| crystal | symmetry | case | method | remark | result | expt. |
|---|---|---|---|---|---|---|
| Na3SI | No. 221 | started as Pm-3m | PET-OMat-S (machine-learned potential) | - | cell volume per atom 30.2 Å3/atom | - |
| MoCo2 | P63/mmc | on the lattice of TaCo2 | DFT (r2SCAN) | - | density of electronic states g(E) within roughly 0.4 eV on either side of the Fermi level 1.029 states/eV per atom; DOS spin polarization near EF -35.41 %; largest local spin magnetic moment μ_spin 1.760 Bohr magnetons | - |
| Fe3Mo3Ge2 | No. 47 | -4.5% uniaxial strain along [100], other dimensions held | DFT-PBE | - | density of electronic states g(E) within roughly 0.2 eV on either side of the Fermi level 0.835 states/eV per atom; DOS spin polarization near EF -33.46 %; largest local spin magnetic moment μ_spin 2.200 Bohr magnetons; energy difference ΔE with respect to the unstrained lattice 20.64 meV per atom; σ (uniaxial, tension positive) -10.80 GPa | - |
| In2Zn2O5 | No. 194 | - | DFT-PBEsol | - | unit-cell parameter a 3.435 Å; c-axis lattice parameter 22.79 Å; mass density 6.281 g cm⁻³; mean nearest-neighbour distance 2.015 Å; shortest bond length from O to its first coordination sphere 1.958 Å; d_max from O to its first coordination shell 2.182 Å | a = 3.376, c = 23.15 Å ((1,2)-type) |
| AlGa5P6 | No. 146 | - | DFT-PBE | - | formation enthalpy -0.46 eV/atom | - |
| B4N3P | No. 8 | - | PET-OMat-S (machine-learned potential) | - | formation enthalpy -0.64 eV/atom | - |
| ScCu2InO4 | C2/m | -0.75% biaxial strain in the (001) plane | MACE-MPA-0 (machine-learned potential) | - | energy difference ΔE with respect to the unstrained lattice 1.006 meV per atom; mean biaxial stress (tension positive) -1.561 GPa | - |
| Ag3CdNiSe4 | P-43m | - | r²SCAN+rVV10 | - | magnetic moment per atom 0.14 μ_B/atom | - |
| Ti2PbBaO6 | No. 123 | - | LAK | - | calculated energy gap 2.45 eV | - |
| Au | Fm-3m | - | DFT-PBE | - | bulk modulus 140 GPa | bulk modulus 167 GPa (fcc, commercial purity) |
| CsCl-type SiRu | No. 221 | - | DFT-PBEsol | - | cell volume per atom 12.4 Å3/atom | - |
| Sn3WS7Se | No. 156 | - | rev-vdW-DF2 | - | mass density 5.251 g cm⁻³; mean nearest-neighbour distance 2.559 Å; unit-cell parameter a 3.601 Å; c-axis lattice parameter 23.75 Å; mean bond length between the W site and its 6 nearest neighbours 2.490 Å | - |
| CuAuTa2 | No. 47 | - | WC | - | density of electronic states g(E) within roughly 0.2 eV on either side of the Fermi level 0.738 states/eV per atom; average electron speed at the Fermi level 4.769 10⁵ m/s | - |
| BiSbTe3 | No. 160 | - | TPSS | doubtful: the gap is so narrow that the bands may be crossed or inverted | calculated energy gap 0.12 eV | - |
| InBP2 | No. 156 | - | DFT-PBE | - | mass density 4.220 g cm⁻³; mean nearest-neighbour distance 2.183 Å; unit-cell parameter a 3.681 Å; c-axis lattice parameter 18.87 Å; mean bond length between the B site and its 4 nearest neighbours 2.146 Å | - |
| AlGaO3 | No. 31 | - | MACE-MPA-0+D3(BJ) (machine-learned potential) | - | formation enthalpy -2.52 eV/atom | - |
| Pb3Si5C4 | No. 156 | at 4 GPa | DFT-PBEsol | - | relative volume change -4.056 % | - |
| Au3CsNI | No. 156 | - | DFT-PBEsol | doubtful | formation enthalpy 0.08 eV/atom | - |
| FeMnCoS4 | No. 74 | - | DFT-PBE | not the ground state | formation enthalpy -0.44 eV/atom | - |
| ordered InP0.25As0.5Sb0.25 | No. 38 | - | DFT (r2SCAN) | doubtful: it includes the strain energy of another functional's geometry | formation enthalpy -0.31 eV/atom | - |
| SnIn2CdO6 | No. 164 | - | MACE-MPA-0+D3(BJ) (machine-learned potential) | - | cell volume per atom 13.5 Å3/atom | - |
| CdI2-type hafnium disulphide | - | +1.6% biaxial strain in the (0001) plane | PBE+D3(BJ) | - | cell volume per atom 22.1 Å3/atom | - |
| wurtzite ZnO | P63mc | +2% uniaxial strain along [1-100], other dimensions held | Tersoff (force field) | - | softest optical mode frequency at q = 0 (negative if unstable) 136.7 cm-1 | - |
| PtRu2Co3Si3 | No. 38 | on the lattice of Pd3Ru2PtSi3 | WC | - | calculated energy gap 0.00 eV | - |
| W2Mg3 | Fmmm | - | PET-OMAD-S (machine-learned potential) | - | softest optical mode frequency at q = 0 (negative if unstable) 36.43 cm-1 | - |
| Mo2Fe | No. 164 | P-3m1 order with 50% unlike pairs | DFT-PBE | - | density of electronic states g(E) within roughly 0.4 eV on either side of the Fermi level 0.780 states/eV per atom; DOS spin polarization near EF 14.24 %; largest local spin magnetic moment μ_spin 2.357 Bohr magnetons | - |
| InAg3Au | No. 160 | - | PET-OMAD-S (machine-learned potential) | - | cell volume per atom 17.8 Å3/atom | - |
| ScGe2SbS5 | No. 156 | - | HSEsol | - | calculated energy gap 1.06 eV | - |
| titanium orthosilicate | No. 65 | - | DFT-PBEsol | - | mh* (harmonic average over directions) 1.783 m₀; Voigt–Reuss–Hill shear modulus 149.6 GPa; Hill Young's modulus EH 375.8 GPa; VRH Poisson's ratio 0.256; longitudinal acoustic velocity (polycrystalline average) 10.36 km/s | - |
| Al3PAs2 | I-4m2 | - | DFT-PBEsol | without LO-TO splitting | highest phonon wavenumber at q = 0 (without LO–TO splitting) 424 cm-1 | - |
| ordered Ta0.2Nb0.8C | No. 187 | - | DFT (r2SCAN) | - | mass density 8.779 g cm⁻³; mean nearest-neighbour distance 2.269 Å; unit-cell parameter a 3.057 Å; c-axis lattice parameter 14.32 Å; mean bond length between the C site and its 6 nearest neighbours 2.273 Å | - |
| ordered PbS0.5Se0.5 | - | 2D slab | DFT-PBE | doubtful | ionization energy 4.42 eV | - |